Computed values

When trigonal AlGa$_2$In$_3$N$_6$ (P3m1, no. 156) is calculated with PET-OMat-S+D3(BJ) (machine-learned potential), the Voigt–Reuss–Hill shear modulus is 71.30 GPa, the isotropic Young's modulus in the Voigt–Reuss–Hill (VRH) scheme is 184.4 GPa, the C$_{11}$ is 246.9 GPa, the C$_{12}$ is 98.92 GPa, the C$_{13}$ is 86.14 GPa and the C$_{33}$ is 303.6 GPa.
When tetragonal GaIn$_2$P$_2$As (I$\bar{4}$m2, no. 119) is calculated with MACE-MPA-0 (machine-learned potential), the Voigt–Reuss–Hill shear modulus is 28.25 GPa, the isotropic Young's modulus in the Voigt–Reuss–Hill (VRH) scheme is 73.87 GPa, the C$_{11}$ is 106.6 GPa, the C$_{12}$ is 29.36 GPa, the C$_{13}$ is 52.26 GPa and the C$_{33}$ is 95.24 GPa.
When GaAlSe3 (Cm) is calculated with MACE-MPA-0 (machine-learned potential), the Voigt–Reuss–Hill shear modulus is 19.52 GPa, the isotropic Young's modulus in the Voigt–Reuss–Hill (VRH) scheme is 51.93 GPa, the Hill-averaged Poisson ratio is 0.331, the polycrystalline longitudinal sound velocity is 4.011 km/s, the isotropic aggregate V$_S$ is 2.018 km/s and the elastic Debye temperature θ$_D$ is 236.5 K.
When InBP2 (P3m1) is calculated with PET-OMAD-S (machine-learned potential), the Voigt–Reuss–Hill shear modulus is 45.04 GPa, the isotropic Young's modulus in the Voigt–Reuss–Hill (VRH) scheme is 115.7 GPa, the C$_{11}$ is 125.9 GPa, the C$_{12}$ is 50.86 GPa, the C$_{13}$ is 61.02 GPa and the C$_{33}$ is 243.6 GPa.
We ran Tersoff (force field) on R8 Si (R-3) and found that its Voigt–Reuss–Hill shear modulus is 40.06 GPa, its isotropic Young's modulus in the Voigt–Reuss–Hill (VRH) scheme is 104.8 GPa, its C$_{11}$ is 155.8 GPa, its C$_{12}$ is 66.06 GPa, its C$_{13}$ is 50.23 GPa and its C$_{33}$ is 175.3 GPa. In the lab, Si (Fd-3m) shows a shear modulus of 68.1 GPa (treated as isotropic solid). In the lab, Si (phase not stated) shows a Young's modulus of 164 GPa (polycrystal, indentation modulus, as-grown fluidized-bed granules, nanoindentation).
We ran PET-MAD-S 1.6 (machine-learned potential) on rhombohedral Al$_3$Ga$_2$P$_4$As (R3m, no. 160) and found that its Voigt–Reuss–Hill shear modulus is 46.17 GPa, its isotropic Young's modulus in the Voigt–Reuss–Hill (VRH) scheme is 115.4 GPa, its C$_{11}$ is 147.2 GPa, its C$_{12}$ is 45.68 GPa, its C$_{13}$ is 36.60 GPa and its C$_{33}$ is 158.0 GPa.
When tetragonal In$_2$CdS$_4$ (I$\bar{4}$, no. 82) is calculated with MACE-MPA-0 (machine-learned potential), the Voigt–Reuss–Hill shear modulus is 16.96 GPa, the isotropic Young's modulus in the Voigt–Reuss–Hill (VRH) scheme is 43.04 GPa, the C$_{11}$ is 39.93 GPa, the C$_{12}$ is 24.24 GPa, the C$_{13}$ is 25.91 GPa and the C$_{33}$ is 49.72 GPa.
When Pd6Ge2Si (P-6) is calculated with MACE-MPA-0 (machine-learned potential), the Voigt–Reuss–Hill shear modulus is 41.82 GPa, the isotropic Young's modulus in the Voigt–Reuss–Hill (VRH) scheme is 114.6 GPa, the C$_{11}$ is 201.5 GPa, the C$_{12}$ is 124.4 GPa, the C$_{13}$ is 133.0 GPa and the C$_{33}$ is 155.1 GPa.
When trigonal Al$_2$GaP$_2$Sb (P3m1, no. 156) is calculated with PET-OMat-S (machine-learned potential), the Voigt–Reuss–Hill shear modulus is 33.85 GPa, the isotropic Young's modulus in the Voigt–Reuss–Hill (VRH) scheme is 86.05 GPa, the C$_{11}$ is 108.8 GPa, the C$_{12}$ is 35.74 GPa, the C$_{13}$ is 35.64 GPa and the C$_{33}$ is 134.9 GPa.
When Ag2LiScF6 (Fm-3m) (at 6 GPa) is calculated with MACE-MPA-0 (machine-learned potential), the Voigt–Reuss–Hill shear modulus is 32.31 GPa, the isotropic Young's modulus in the Voigt–Reuss–Hill (VRH) scheme is 86.14 GPa, the C$_{11}$ is 138.2 GPa, the C$_{12}$ is 59.97 GPa, the C$_{44}$ is 28.44 GPa and the Hill-averaged Poisson ratio is 0.333.
When Zr3TaC4 (R-3m) is calculated with PET-OMat-S (machine-learned potential), the Voigt–Reuss–Hill shear modulus is 172.9 GPa, the isotropic Young's modulus in the Voigt–Reuss–Hill (VRH) scheme is 417.7 GPa, the C$_{11}$ is 462.1 GPa, the C$_{12}$ is 119.3 GPa, the C$_{13}$ is 134.4 GPa and the C$_{33}$ is 445.3 GPa.
When LuScTa2O8 (P2) is calculated with SevenNet-l3i5 (machine-learned potential), the Voigt–Reuss–Hill shear modulus is 63.63 GPa, the isotropic Young's modulus in the Voigt–Reuss–Hill (VRH) scheme is 168.5 GPa, the Hill-averaged Poisson ratio is 0.324, the polycrystalline longitudinal sound velocity is 5.544 km/s, the isotropic aggregate V$_S$ is 2.827 km/s and the elastic Debye temperature θ$_D$ is 408.1 K.